DFT results

LaIr2Zn2B [No. 123], neutral zinc-on-boron antisite, 24-atom cell, from the pure elements by r²SCAN+D3(BJ)-ATM => E_f 2.27 eV
YB [Cmcm, #63], neutral H interstitial (H_i), supercell of 36 atoms, under boron-rich conditions by vdW-DF3-opt2 (remark: doubtful: it includes the strain energy of another functional's geometry) => E_f -0.88 eV